{"compound": "Ba3GeAlSn2", "space_group": "Imm2", "method": "DFT-r2SCAN", "energy of formation [eV per atom]": -0.69}
{"compound": "Ni3AuIn2", "space_group": "No. 191", "method": "PET-OMat-S (machine-learned potential)", "energy of formation [eV per atom]": -0.05}
{"compound": "TiCoPtZn", "space_group": "No. 119", "method": "DFT (LDA)", "remark": "doubtful: it includes the strain energy of another functional's geometry", "energy of formation [eV per atom]": -0.58}
{"compound": "YPd2Al", "space_group": "No. 194", "method": "r²SCAN+SOC", "energy of formation [eV per atom]": -0.97}
{"compound": "Ag2O", "space_group": "No. 136", "method": "DFT-PBEsol", "energy of formation [eV per atom]": 0.05, "observed": "Ag2O (Pn-3m): formation enthalpy -30.6 kJ/mol (298 K)"}
{"compound": "C6Cl2Sb2S4", "space_group": "P21/c", "method": "r²SCAN+D3(BJ)", "energy of formation [eV per atom]": 0.11}
{"compound": "Hg2SnBi5", "space_group": "Cm", "method": "DFT (LDA)", "remark": "doubtful: it relaxed to a cell whose proportions differ from the given one's by over 8%", "energy of formation [eV per atom]": -0.01}
{"compound": "MnFeCo20Cu2", "space_group": "No. 38", "method": "DFT-HSE06", "remark": "doubtful: it includes the strain energy of another functional's geometry", "energy of formation [eV per atom]": 0.07}